{"formula": "β-Si3N4(0001) with 6.0 NH2 and 6.0 NH per nm²", "case": "band of the antisymmetric N-H stretch of hydrogen-bonded NH2 bonded to Si (one mode per cell) at the reacting site after the step Mo(CO)6 → Mo(CO)5* + CO, 1.5 nm² cell", "xc": "rev-vdW-DF2", "remark": "not checked against measurements; the product may have lower forms", "IR band intensity per simulation cell (electric field along the surface normal) [km/mol]": 24}
{"formula": "first intermediate in the aqueous cleavage of the Si-O bond of Si(CH3)(OH)2-OH (a cluster model of a low-k organosilicate) by HF2⁻", "case": "3 further explicit waters, etchant at 1 mol/L, associative path; at this point: adduct", "xc": "B3LYP-D4/C-PCM", "interatomic distance r(Si-O) for the bond to the departing group [Å]": 1.791, "silicon–fluorine distance in the new bond [Å]": 1.781, "∠(new ligand–central atom–leaving group) [deg]": 176}
{"formula": "single Pd adatom on clean Si(100)-p(2×2) with buckled dimers", "xc": "transition-state theory on r2SCAN+rVV10", "remark": "this method missed its lab check on barriers", "rate constant k_hop(25 °C) per path, second easiest direction [s⁻¹]": 31, "rate constant k_hop(100 °C) per path, second easiest direction [s⁻¹]": 4400, "rate constant k_hop(250 °C) per path, second easiest direction [s⁻¹]": 1.3e+06, "rate constant k_hop(400 °C) per path, second easiest direction [s⁻¹]": 2.9e+07}
{"formula": "[NbO(OH)3(H2O)2](aq) + NO3⁻(aq) + H⁺(aq) ⇌ [NbO(NO3)(OH)2(H2O)2](aq) + H2O", "case": "ligand, in any protonation state: nitrate", "xc": "DLPNO-CCSD(T)/CBS//B3LYP-D4 plus ωB97M-V/SMD solvation with no outer waters and a literature proton hydration energy", "remark": "not checked against measurements, and ωB97M-V/SMD's mean absolute error on binding constants is 8.1 log units", "logarithmic equilibrium constant log K at 25 °C": 2.0}